transition-state theory on rev-vdW-DF2//r2SCAN+rVV10 predicts that the reaction O-H* + SiMe3(NMe2) → O-SiMe3* + HNMe2 (SiMe3(NMe2) = (dimethylamino)trimethylsilane) on aminated monoclinic HfO2(001), with 3.8 bridging NH2 and 3.8 bridging OH per nm² (1.06 nm² cell, gas at 10 Pa) (remark: this method missed its lab check on sticking probabilities; a lower path may exist; the slab has a lower form; with estimated vibrations) has a log k (base 10, k in s⁻¹) for the surface reaction from the adsorbed state at 250 °C of -8.9.

transition-state theory on ωB97M-V//r2SCAN+rVV10 predicts that the reaction N-H* + hexyne → N-(hexyne·H)* (hexyne = 3-hexyne) on β-Si3N4(0001) with 6.0 OH and 6.0 NH per nm² (1.50 nm² cell, gas at 10 Pa) (remark: r2SCAN+rVV10 missed its lab check on sticking probabilities; a higher saddle may lie on the way; an unconfirmed saddle; the slab has a lower form; with estimated vibrations) has a log k (base 10, k in s⁻¹) for the surface reaction from the adsorbed state at 250 °C of -25.2.

transition-state theory on rev-vdW-DF2//r2SCAN+rVV10 gives the reaction RuCpEt(CO)2 → Ru(C5H5)Et(CO)* + CO (RuCpEt(CO)2 = dicarbonyl(cyclopentadienyl)(ethyl)ruthenium) at a full inhibitor layer of (dimethylamino)trimethylsilane (bound by SiMe3(NMe2) + H* → SiC3H9* + C2H7N; 0.7 per nm²) on methylated a-SiO2 slab modeling SiOCH, bearing 2.8 Si-CH3 groups and 1.4 OH groups per nm² (1.45 nm² cell, gas at 10 Pa) (remark: not checked against measurements; an unconfirmed saddle; one patch of a glass that a learned potential made; the slab may have a lower form; with estimated vibrations) a log k (base 10, k in s⁻¹) for the surface reaction from the adsorbed state at 250 °C of -10.1.

transition-state theory on rev-vdW-DF2//r2SCAN+rVV10 gives the reaction Ru(tmm)(CO)3 → Ru(tmm)(CO)2* + CO* (Ru(tmm)(CO)3 = tricarbonyl(trimethylenemethane)ruthenium) at a full inhibitor layer of pentanenitrile (bound by BuCN → C5H8N* + ½ H2; 2.5 per nm²), less one molecule per cell, on bare Ru(0001) slab (1.57 nm² cell, gas at 10 Pa) (remark: not checked against measurements; a higher saddle may lie on the way; an unconfirmed saddle; the inhibitors move aside, over an unknown barrier; with estimated vibrations) a log k (base 10, k in s⁻¹) for the surface reaction from the adsorbed state at 250 °C of 10.5.

transition-state theory on optB88-vdW//r2SCAN+rVV10 predicts that the reaction Mo(NMe2)4 → Mo(NMe2)3* + NMe2* (with one of the surface's OH pulled off it and onto the Mo in the product's settled form, so that the unit has no bond to the surface; Mo(NMe2)4 = tetrakis(dimethylamido)molybdenum) on amorphous Al2O3 with 7.2 OH per nm² (1.11 nm² cell, gas at 10 Pa) (remark: r2SCAN+rVV10 missed its lab check on sticking probabilities; a higher saddle may lie on the way; a lower, reacted state exists; a structure isn't fully relaxed; crowded by its periodic images; one patch of a glass that a learned potential made; other bonds change too; the slab has a lower form; with estimated vibrations) has a log k (base 10, k in s⁻¹) for the surface reaction from the adsorbed state at 250 °C of -0.4.

transition-state theory on ωB97M-V//r2SCAN+rVV10 predicts that the reaction PCl3 → PCl2* + Cl* on Si(100)-(2×1) with H-Si-Si-H surface dimers (one H per dimer atom) (1.18 nm² cell, gas at 10 Pa) (remark: r2SCAN+rVV10 missed its lab check on sticking probabilities; with estimated vibrations) has a log k (base 10, k in s⁻¹) for the surface reaction from the adsorbed state at 250 °C of -5.2.

transition-state theory on rev-vdW-DF2//r2SCAN+rVV10 gives the reaction HfCpCl3 → HfCl3* + C5H5* (HfCpCl3 = trichloro(cyclopentadienyl)hafnium) at a full inhibitor layer of butanethiol (bound by BuSH → C4H9S* + ½ H2; 6.1 per nm²) on bare Cu(111) (1.48 nm² cell, gas at 10 Pa) (remark: not checked against measurements; a surface atom is drawn up, over an unknown barrier; from a constrained structure, not a true saddle; its electronic state is in doubt; with estimated vibrations) a log k (base 10, k in s⁻¹) for the surface reaction from the adsorbed state at 250 °C of -28.6.

transition-state theory on rev-vdW-DF2//r2SCAN+rVV10 gives the reaction [S]* + SiH3(NiPr2) → NiPr2* + [S]SiH3 (SiH3(NiPr2) = (diisopropylamino)silane) at a full inhibitor layer of butanethiol (bound by BuSH → C4H9* + S* + ½ H2; 2.7 per nm²) on bare W(110) (1.48 nm² cell, gas at 10 Pa) (remark: not checked against measurements; from a constrained structure, not a true saddle; with estimated vibrations) a log k (base 10, k in s⁻¹) for the surface reaction from the adsorbed state at 250 °C of -28.1.